Simulation summary

free-standing (010) slab of polar orthorhombic (Pca21) Hf0.5Zr0.5O2 with 6 cation layers, polar axis c, Hf and Zr in alternate planes, 2×1 cell, bare, doped with 2 N for O and 1 O vacancy per 53 Å² cell, dopants in the second cation layer by r2SCAN on r2SCAN+rVV10 geometries (remark: not checked against measurements) → N dopant formation energy with NH3 as the source and H2O as the sink 2.647 eV per N, change in E_vac(dopant side) − E_vac(far side) due to doping -0.34 eV
free-standing (111) slab of polar orthorhombic (Pca21) ZrO2 with 6 cation layers, polar axis c, with 1 × (OH⁻ added on the positive face and H⁺ added on the negative face), doped with 2 N for O and 1 O vacancy per 46 Å² cell, dopants in the middle layers by r2SCAN+rVV10 (remark: not checked against measurements; the doped film is only metastable) → N dopant formation energy with NH3 as the source and H2O as the sink 3.109 eV per N